## La2YCoSn (P4/mmm)
DFT-r2SCAN results
interband ε_2 at 0.5 eV: 20
interband ε_2 at 0.75 eV: 25
interband ε_2 at 1 eV: 31
interband ε_2 at 1.25 eV: 25
interband ε_2 at 1.5 eV: 23
interband ε_2 at 2 eV: 16

## Sc₃Pd₂Zn₄ (C2/m, #12)
DFT-r2SCAN results
interband ε_2 at 0.5 eV: 55
interband ε_2 at 0.75 eV: 36
interband ε_2 at 1 eV: 36
interband ε_2 at 1.25 eV: 29
interband ε_2 at 1.5 eV: 24
interband ε_2 at 2 eV: 15

## YbBO₂(OH) (P2₁/c, #14)
DFT-r2SCAN results
interband ε_2 at 3 eV: 1.1
interband ε_2 at 5 eV: 0.28

## Sr₂RhSi₃ (Fmmm, #69)
DFT-r2SCAN results
interband ε_2 at 0.5 eV: 46
interband ε_2 at 0.75 eV: 39
interband ε_2 at 1 eV: 22
interband ε_2 at 1.25 eV: 13
interband ε_2 at 1.5 eV: 11
interband ε_2 at 2 eV: 7.4

## CaIrZnGe (R3m, #160)
DFT-r2SCAN results
interband ε_2 at 0.5 eV: 42
interband ε_2 at 0.75 eV: 28
interband ε_2 at 1 eV: 31
interband ε_2 at 1.25 eV: 28
interband ε_2 at 1.5 eV: 28
interband ε_2 at 2 eV: 9.7

## La₂Ag₄In₅ (Immm, #71)
DFT-r2SCAN results
interband ε_2 at 0.5 eV: 68
interband ε_2 at 0.75 eV: 48
interband ε_2 at 1 eV: 34
interband ε_2 at 1.25 eV: 35
interband ε_2 at 1.5 eV: 35
interband ε_2 at 2 eV: 23

## PuGa₆ (P4/nbm, #125)
DFT-r2SCAN results
interband ε_2 at 0.5 eV: 85
interband ε_2 at 0.75 eV: 51
interband ε_2 at 1 eV: 41
interband ε_2 at 1.25 eV: 34
interband ε_2 at 1.5 eV: 35
interband ε_2 at 2 eV: 30

## KHg2 (Imma)
DFT-r2SCAN results
interband ε_2 at 0.5 eV: 21
interband ε_2 at 0.75 eV: 14
interband ε_2 at 1 eV: 11
interband ε_2 at 1.25 eV: 4.6
interband ε_2 at 1.5 eV: 3.2
interband ε_2 at 2 eV: 3.5

## HfVP (Pnma)
DFT-r2SCAN results
interband ε_2 at 0.5 eV: 72
interband ε_2 at 0.75 eV: 48
interband ε_2 at 1 eV: 37
interband ε_2 at 1.25 eV: 31
interband ε_2 at 1.5 eV: 25
interband ε_2 at 2 eV: 20

## Ca₄ScTe₅ (I4/mmm, #139)
r²SCAN+rVV10 results
interband ε_2 at 3 eV: 4.3
interband ε_2 at 5 eV: 7.6

## ThRhSi₃ (I4mm, #107)
DFT-r2SCAN results
interband ε_2 at 3 eV: 19
interband ε_2 at 5 eV: 12

## Y₃Mg₂Cu₇ (R3̄m, #166)
DFT-r2SCAN results
interband ε_2 at 3 eV: 6.5
interband ε_2 at 5 eV: 7.5